DFT results

| compound | space group | functional | net magnetic moment [μB per atom] |
|---|---|---|---|
| tetragonal MnFe₂Pd₃ | P4/mmm, #123 | GGA-PBE | 1.83 |
| NaPbMnF6 | P321 | r2SCAN meta-GGA | 0.45 |